Computed values

- strontium yttrium telluride (SrY2Te4) in Cmcm, #63, Te-site Bi (next to 4 Y), substituted fraction x = 1/16: LDA+SOC (remark: doubtful) net μ_spin per cell 0.466 μB, maximum site-projected spin moment 0.087 μB, highest atom-resolved orbital moment m_L in absolute value 0.011 μB
- magnesium lead manganese oxide (Mg2PbMnO6) in R3, #146, Pb-site Bi, substituted fraction x = 1/4: SCAN+rVV10 net μ_spin per cell 11 μB, maximum site-projected spin moment 2.749 μB
- MgSeO4 in I-4, #82, Se-site vanadium, substituted fraction x = 1/8: TASK net μ_spin per cell 0.987 μB, maximum site-projected spin moment 0.261 μB
- MgVO3 in Cmcm, Mn substituting for Mg, 1 in 6: r2SCAN net μ_spin per cell 11 μB, maximum site-projected spin moment 4.082 μB
- W4STe7 in P3m1, neutral Te vacancy (site 3 of 7), 36-atom cell: PBEsol net μ_spin per cell 0.000 μB, maximum site-projected spin moment 0.000 μB
- AlMnY3PS6 in P1, #1, long dopant–dopant distance: mBEEF (remark: not the ground state) net μ_spin per cell 8 μB, maximum site-projected spin moment 3.905 μB
- matlockite-type BaFCl in P4/nmm, #129, neutral interstitial Ba, 24 atoms/cell: PBEsol net μ_spin per cell 1.927 μB, maximum site-projected spin moment 0.196 μB
- hexagonal perovskite Ta4Ba5O15, Ta-site Sn (3-fold site), substituted fraction x = 1/4: optB86b-vdW net μ_spin per cell 1.001 μB, maximum site-projected spin moment 0.278 μB